DFT results

When an O atom (neighbours Ga at 1.84 Å (which has 3 O), Zn at 2.07 Å (4 O), Zn at 2.12 Å (4 O), In at 2.18 Å (6 O); 2.47 Å from the defect) at an O vacancy (charge +1; the missing O was bonded to 2 In, 1 Ga and 1 Zn; nearest metals Ga at 1.7 Å, Zn at 2.0 Å, In at 2.5 Å, In at 2.9 Å and Ga at 3.2 Å) in amorphous InGaZnO4 of low density (5.53 g/cm³) is calculated with LAK on r²SCAN geometries (remark: a learned potential made the glass; this form is never the stable one in HSE06), the s-orbital spin population in the atom's PAW sphere is 0.005 electrons and the p contribution to the atom's net spin in its projector augmented-wave (PAW) sphere is 0.057 electrons.